otherwise H-covered Si(001)-2×1, band of the umbrella of SiH3 bonded to Ge (one mode per cell) at the reacting site after the step SiH3Cl(g) → SiH3* + Cl* (at the two atoms of one dimer (bare Ge and bare Ge)), 2.4 nm² cell; r2SCAN+rVV10 (remark: not checked against measurements; this method's intensities are noisy on Si and Ge, and weak ones by twofold or more; the product may have lower forms); infrared intensity I⊥ (per cell, field perpendicular to the surface plane) 130 km/mol